PW91 gives the (0001) facet of A7 Sb (11.0 Å thick) a work function Φ of 4.46 eV. Experiment gives Sb (R-3m) a work function of 4.56 eV (mean of literature values, surface cleanliness less certain).